Calculated properties

Formula & Case & Theory & Remark & Result \\
\hline
a-InGaZnO4 model prepared by cooling at 270 K/ps & Ga atom (bonded to 4 O at 1.82 to 1.86 Å), defect-free, quenched sample 5 & HSE06 on r2SCAN geometries & such values missed their lab check; a learned potential made the glass & ⁷¹Ga NMR quadrupolar coupling parameter C_Q 15.9 MHz \\
amorphous SiO2 with 4.1 OH per nm² & reaction O-H* + HfCp(NMe2)3 → O-Hf(C5H5)(NMe2)2* + HNMe2 (HfCp(NMe2)3 = (cyclopentadienyl)tris(dimethylamido)hafnium) at a full inhibitor layer of trimethoxy(phenyl)silane (bound by SiPh(OMe)3 + H* → SiC8H11O2* + CH4O; 2.1 per nm²), 1.45 nm² cell, gas at 10 Pa & transition-state theory on rev-vdW-DF2//r2SCAN+rVV10 & not checked against measurements; an unconfirmed saddle; one patch of a glass that a learned potential made; the slab has a lower form; with estimated vibrations & Arrhenius activation energy of the surface reaction starting from the adsorbed state at 250 °C 1.32 eV; lg(k/s⁻¹) for the reaction starting from the adsorbed state, 250 °C -4.1; log10(k_rev/s⁻¹) at 250 °C 10.8; log10 of the probability of reaction per gas-surface collision at 250 °C -17.8 \\